Crystal, Symmetry, Functional, Remark, Energy relative to the composition-weighted average of KLiNb2O6 and KLiTa2O6 in their R3 forms [meV/atom]
KLiTaNbO6, R3, SevenNet-0 (machine-learned potential), doubtful: the cell and its end members may not have kept one structure, 3.975